Calculated properties

| crystal | symmetry | functional | bulk modulus [GPa] |
|---|---|---|---|
| tetragonal PbVO₃ | - | r²SCAN+rVV10 | 73 |
| BaIr₂Se₄ (barium iridium selenide) | No. 11 | r²SCAN | 64 |
| MoGaGe (molybdenum gallium germanide) | No. 43 | r²SCAN | 173 |
| NaB₂F₇ | No. 5 | r²SCAN | 7 |